DFT results

gaseous Se(CF3)2, name: bis(trifluoromethyl)selenium by ωB97M-V//ωB97X-D3(BJ) -> contribution of selenium 4p atomic orbitals to the molecular orbital that loses an electron on vertical ionization 91 %, contribution of fluorine 2p atomic orbitals to the molecular orbital that loses an electron on vertical ionization 6 %, RMS radius of the orbital vacated by vertical ionization 1.4 Å
the reaction BF2* → BF* + F* on Mo(111) by harmonic transition-state theory on rev-vdW-DF2 (remark: this method missed its lab check on barriers) -> log10 k_fwd (s⁻¹) at 200 °C 8.8, log10 k_fwd (s⁻¹) at 300 °C 9.5, log10 k_fwd (s⁻¹) at 400 °C 10.1, log10 of the reverse reaction rate per site in s⁻¹ at unit coverages and 300 °C 4.7
gas-phase dissociative ionization e⁻ + TiF2(NMe2)2 → TiF2(NMe2)⁺ + NMe2 + 2 e⁻ by PBE0-D3(BJ)//ωB97X-D3(BJ) (remark: not checked against measurements) -> 0 K thermochemical limit for the reaction 10.52 eV
bare W(110), reaction MoO2Cl2 → MoO2Cl* + Cl* at a full inhibitor layer of butylphosphonic acid (bound by BuPO3H2 → PC4H10O3* + ½ H2; 5.4 per nm²), less one molecule per cell,, 1.48 nm² cell, gas at 10 Pa by transition-state theory on rev-vdW-DF2//r2SCAN+rVV10 (remark: not checked against measurements; from a constrained structure, not a true saddle; other bonds change too; the adsorbed precursor is ionized, so this holds only at about one per cell; the inhibitors move aside, over an unknown barrier; the reference layer relaxed to a lower form; the top may be a constrained point on the way into the layer; with estimated vibrations) -> log10 of the site-normalized net reaction rate in s⁻¹ at 250 °C, with competing channels neglected 0.1, log10 of the site-normalized net reaction rate in s⁻¹ at 400 °C, with competing channels neglected -0.1, log10 of the site-normalized net reaction rate in s⁻¹ at 550 °C, with competing channels neglected -1.6
gas-phase reaction HfCl3(NC4H8) → HfCl3 + NC4H8, NC4H8: pyrrolidino by PBE0-D3(BJ) -> reactant Hf-N distance to the leaving group 1.965 Å, total Wiberg-Mayer bond order to the leaving ligand 1.13, relaxed force constant of the bond that breaks 379 N/m, net Bader charge on the leaving group in the reactant -0.47 e, electronic dissociation energy to unrelaxed fragments 431 kJ mol⁻¹
gas-phase reaction CuF2 → CuF + F by PBE0-D3(BJ) -> reactant Cu-F distance to the leaving group 1.717 Å, total Wiberg-Mayer bond order to the leaving ligand 0.44, relaxed force constant of the bond that breaks 429 N/m, net Bader charge on the leaving group in the reactant -0.69 e, electronic dissociation energy to unrelaxed fragments 374 kJ mol⁻¹
copper (space group Fm3̄m), Fe_Cu at the (111) intrinsic stacking fault by DFT-r2SCAN (remark: not checked against measurements; an electronic state is unsure) -> E_seg at the site nearest the fault plane, negative for binding 0.033 eV, ΔE_seg (most favorable site near the fault, negative = segregation favored) -0.004 eV
a-Si₂N₂O slab carrying 1.7 NH₂, 3.4 OH and 3.4 NH per nm² of surface, etch step (*NH)2(*O)SiF + HF(g) + H2O(g) → (*NH)(*O)SiF2 + *NH2 + H2O(g) (HF breaking the Si-N back bond, with H2O as the proton's relay), starting coordination of the Si site: 1 F at 1.59 Å + 1 O at 1.64 Å + 2 N at 1.69, 1.71 Å, scissile bond 1.71 Å, A_cell = 1.18 nm² by RPBE//r2SCAN+rVV10 (remark: not checked against measurements; one patch of a glass that a learned potential made; one site of one small amorphous model; the surface is metastable, as it has a lower form) -> energy of co-adsorption of both molecules prior to reaction (exothermic negative) -0.45 eV
O interstitial in amorphous In-Ga-Zn-O (In:Ga:Zn = 1:3:2) by DD-PBE0 (remark: a learned potential made the glass; not checked against measurements, and a related check on crystals missed) -> standard deviation of the (0/-2) charge transition level over sites 0.21 eV, width (standard deviation) of the distribution over sites of VBM-referenced (0/-2) transition levels 0.21 eV
carbon (space group Fd3̄m), N–Si defect pair (NC–SiC), charge +1, atom: N with 3 C at 1.54 Å and 1 Si at 1.72 Å, part of the defect by HSE06 ΔSCF on r2SCAN geometries (remark: such values missed their lab check) -> N 1s core-level shift with respect to N_C in the +1 charge state -0.83 eV
near-interface oxygen vacancy in a-SiO₂/a-InGaZnO₄, 0.1 Å into the amorphous SiO2 from interface 2, total charge +1, reaction: H in the O vacancy → the vacancy + H on a nearby anion by HISS (remark: one path at one site in one model; may include a change elsewhere in the stack; not checked against measurements) -> Ea,fwd 2.14 eV, reverse barrier 1.38 eV, ΔE_rxn 0.76 eV
aqueous [YCl2(H2O)6]⁺, dodecahedral, singlet by B3LYP-D4/C-PCM with no outer waters -> Y–Cl bond distance 2.702 Å, shortest Y–OH2 bond length 2.392 Å, length of the longest yttrium–water bond 2.451 Å
non-crystalline In–Ga–Zn oxide with [In]:[Ga]:[Zn] = 1:1:4, O atom (bonded to 1 In, 1 Ga and 1 Zn; 3.23 Å from the defect) at an O vacancy holding one H (charge +1; as H on metal; the missing O was bonded to 2 Ga and 1 Zn; nearest metals Zn at 1.9 Å, Ga at 1.9 Å, Ga at 1.9 Å, Ga at 3.2 Å and Ga at 3.4 Å) by LAK on r2SCAN geometries (remark: such values missed their lab check; a learned potential made the glass) -> ¹⁷O QCC (C_Q) 5.06 MHz
transition state 3 for aqueous-phase rupture of the Si–N bond by HF in a Si(NHSiH₃)₂(NH₂)-NHSiH₃ cluster representing silicon nitride, 3 further explicit waters, etchant at 1 mol/L, associative path; at this point: Si-N breaks by B3LYP-D4/C-PCM -> distance between the central Si and the leaving N 2.523 Å, imaginary frequency (absolute value) 110 cm^-1
beta-carborundum, Si-site Pt (PtSi), defect charge +2, carrier-phonon scattering not included by PBEsol (partly with r2SCAN force constants) + T-matrix and Boltzmann transport (remark: the same calculation in r2SCAN missed its lab check on dopants that give free carriers; the defect's scattering is probably a little low; from a small supercell, whose images affect the defect strongly) -> critical defect density nc for a 10% loss of lattice thermal conductivity (LTC) at 300 K 1.8e+18 per cm³, critical defect density nc for a 50% loss of lattice thermal conductivity (LTC) at 300 K 3.7e+19 per cm³
an isolated pair of neutral Cr and Ba atoms, lowest electronic state found, positive if the Ba end is positive by scalar-relativistic r2SCAN -> dipole at 0.3 Å internuclear separation 1.21 D, dipole at 0.35 Å internuclear separation 1.65 D, dipole at 0.4 Å internuclear separation -2.55 D, dipole at 0.45 Å internuclear separation 0.31 D, dipole at 0.5 Å internuclear separation -0.18 D, dipole at 0.6 Å internuclear separation -0.32 D
amorphous Si3N4 with 4.3 F and 4.3 NH per nm², etch step (*N)2SiF2 + H2O(g) → (*N)SiF2(OH) + *NH (H2O breaking the Si-N back bond; once the site has reacted with 1 HF), initial bond lengths at one Si site: Si–F 1.58 and 1.58 Å, Si–N 1.73 and 1.74 Å, cell area 1.16 nm² by HSE06-D3(BJ)//r2SCAN+rVV10 (remark: not checked against measurements; its edge-sharing tetrahedra may be unusually reactive; one patch of a glass that a learned potential made; one site of one small amorphous model; the surface is metastable, as it has a lower form) -> reaction energy from the separated reactants to the product -0.64 eV
InGaZnO4 (R3m) with W on 25% of the Ga sites (3.1×10²¹ cm⁻³), crystal with Ga and Zn in separate layers, periodic array of neutral dopants, at the undoped r2SCAN lattice, site symmetry m, no spin-orbit coupling by TASK on r2SCAN geometries (remark: the same calculation in HSE06 missed its lab check; another form is close in energy, and other methods may prefer it; dopant states pin the Fermi level, so the carrier count is an estimate) -> calculated doping-induced band gap change between the host-like band edges -0.154 eV
wurtzite-structure AlN with 20.8% of its cation sites occupied by Sc, fully relaxed, single Al₃₈Sc₁₀N₄₈ SQS by r2SCAN+rVV10 -> vL along c at constant D 9.69 km s⁻¹
otherwise hydrogen-terminated Si(001) 2x1 surface with non-rebonded SB-type steps, reaction AsH3(g) → AsH2* + H* (dissociative adsorption) at two neighbouring atoms of a step's edge (bare Si and bare Si), surface supercell of 4.73 nm² by r2SCAN+rVV10 -> TS distance between the As and Si atoms that become bonded 2.39 Å, TS distance between the H and Si atoms that become bonded 2.63 Å, transition-state interatomic distance of the As–H bond broken in the reaction 1.53 Å, lower bound on the imaginary mode frequency at the first-order saddle point 64 cm^-1
Σ13 (320)[001] symmetric tilt grain boundary in rock-salt ZrN by DFT-r2SCAN (remark: not checked against measurements) -> GB energy 2.019 J m⁻², excess volume normalized by grain boundary area 0.40 Å
the gas-phase dissociation Ru(allyl)I(CO)2 → Ru(allyl)(CO)2 + I by PBE0-D3(BJ)//ωB97X-D3(BJ) (remark: not checked against measurements) -> bond strength (BDE, 0 K) 2.16 eV
nickel disilicide (space group Fm3̄m), missing Ni atom (VNi) by PBEsol + dilute-defect thermodynamics (remark: not checked against measurements; the real crystal may never be dilute in its defects) -> effective E_f of the defect in stoichiometric material at low T 0.78 eV
gas-phase reaction W(C6H6)2 → W(C6H6) + C6H6 by a collision-limit estimate on ωB97M-V//PBE0-D3(BJ) with Lindemann falloff (remark: not checked against measurements; a ground state's spin is unsure; the products need a change of spin) -> common logarithm of an upper bound to k in s⁻¹ at 300 °C, N₂ bath gas at 100 Pa -15.5
lithium metaniobate (space group R3c), structure type LiNbO₃, shear plane (0001), shear direction [1̄100], other σij = 0 by DFT-PBEsol (remark: not checked against measurements) -> critical engineering shear strain at the stress peak 17.5 %
the gas-phase ion-pair formation e⁻ + AgCl(PH3) → AgCl⁻ + PH3⁺ + e⁻ by B2GP-PLYP-D3(BJ)//ωB97X-D3(BJ) (remark: not checked against measurements) -> 0 K thermochemical limit for the reaction 9.58 eV
InGaZnO4 (R3m) with Sn on 11.1% of the Ga sites (1.4×10²¹ cm⁻³), crystal with Ga and Zn in separate layers, periodic array of neutral dopants, at the undoped r2SCAN lattice, no spin-orbit coupling by HSE06 on r2SCAN geometries (remark: not checked against measurements) -> band velocity renormalization v/v_undoped at the Fermi surface (corrected for Brillouin-zone folding) 1.02, spectral weight of the band crossing EF after unfolding 90 %, tin admixture in the band at the Fermi energy 8.8 %, pre-doping band weight on the replaced atom at EF 1.8 %
surface reaction Ti(N(CH₃)₂)2Cl₂(ads) + Al(C₂H₅)₂(ads) → Ti(N(CH₃)₂)2Cl(ads) + Al(C₂H₅)₂Cl(ads) on aluminum-terminated Al₃Ti(110) by rev-vdW-DF2 (remark: this method missed its lab check) -> barrier height from the separately adsorbed reactants 0.63 eV
IGZO (space group R3m), Ga-site Ca (CaGa), ordered model, q = -1, n_def = 1×10²⁰ cm⁻³, without phonon-carrier scattering by r2SCAN + T-matrix and Boltzmann transport (remark: this method missed its lab check on dopants that give free carriers; the defect's scattering is probably a little low; the real, disordered material conducts heat much less well) -> mean phonon relaxation rate due to defect scattering at 0.5 THz 0.0094 ns⁻¹, mean phonon relaxation rate due to defect scattering at 1 THz 0.15 ns⁻¹, mean phonon relaxation rate due to defect scattering at 1.5 THz 0.81 ns⁻¹, mean phonon relaxation rate due to defect scattering at 2 THz 5.4 ns⁻¹, mean phonon relaxation rate due to defect scattering at 3 THz 39 ns⁻¹, mean phonon relaxation rate due to defect scattering at 4 THz 35 ns⁻¹
non-crystalline In–Ga–Zn oxide with [In]:[Ga]:[Zn] = 2:1:2, Zn atom (bonded to 3 O at 1.86 to 1.89 Å), quenched structure 1, no defects by r2SCAN with semicore states (remark: such values missed their lab check; a learned potential made the glass) -> QCC C_Q for Zn-67 57.9 MHz
SiGe (F-43m) with Tl replacing 3.12% of the Ge atoms (7.3×10²⁰ cm⁻³), ordered alloy supercell, periodic charge-neutral doping, pristine r2SCAN lattice constants, SOC not included by DFT-r2SCAN (remark: not checked against measurements) -> distance of EF below the VB edge (undoped host, equal number of holes, jellium countercharge) 0.295 eV
gas-phase dissociative ionization e⁻ + ZnEt(NCO) → ZnEt⁺ + NCO + 2 e⁻ by r2SCAN-D4//ωB97X-D3(BJ) (remark: not checked against measurements) -> 0 K thermochemical limit for the reaction 11.50 eV